Simulation summary

We ran RPBE on r2SCAN geometries on an extra Ta atom in amorphous Ta50Si20N30 (relaxed from the largest voids, mean over sites) (remark: the same calculation in r2SCAN missed its lab check; a learned potential made the glass; other atoms move most in some hops; some hops don't start from their lowest state; single hops understate the barrier to diffusion) and found that its minimum single-hop barrier is 1.70 eV and its saddle-point solution energy of the lowest-barrier hop vs. bulk Ta is 1.79 eV.
When an O atom (bonded to 2 In and 2 Zn; 2.38 Å from the defect) at interstitial H (charge +1; as a hydroxyl; nearest metals Zn at 2.4 Å, Zn at 2.6 Å, Zn at 2.6 Å, In at 2.7 Å and Zn at 2.8 Å) in amorphous indium-zinc oxide (1:2 In:Zn) is calculated with r²SCAN (remark: not checked against measurements; a learned potential made the glass; without the cell's charged background, about 0.2 eV higher per unit of positive charge; with the core hole its sign may differ), the O 1s XPS binding energy shift (initial-state approximation) referenced to the mean of all O sites in the defect-free film is 0.24 eV and the initial-state O 1s core-level shift (CLS) from the same atom's binding energy in the pristine structure is 0.11 eV.
When an F atom (in F5W; bonded to W, and to Hf of the surface; F-W 2.12 Å, F-surface Hf 2.10 Å) of reacted WF6 (split into F5OW (with O from the slab, on Hf) and F (on Hf)) on bare monoclinic HfO2(001) (coverage 0.95 per nm²) is calculated with r2SCAN ΔSCF on r2SCAN+rVV10 geometries (remark: not checked against measurements; the surface is metastable, as it has a lower form; other products may be lower), the F 1s BE shift (reference: F attached to W in WF6 vapor) is -1.76 eV, the initial-state term of ΔE_B(F 1s) relative to F attached to W in WF6 gas is -0.70 eV and the final-state contribution to the F 1s core-level shift relative to F bonded to W in gas-phase WF6 is -1.06 eV.
When the dissociation of [FeCl2(H2O)4]⁺ into [FeCl2(OH)(H2O)2], H2O and H⁺ in water is calculated with ωB97M-V/SMD//B3LYP-D4 with no outer waters and a literature proton hydration energy (remark: this method missed its lab check; the method's mean absolute error on like measurements is 4.1 log units), the acid ionization constant (pK_a) at 25 °C is -1.3 and the ΔG° of reaction at 25 °C is -7.2 kJ mol⁻¹.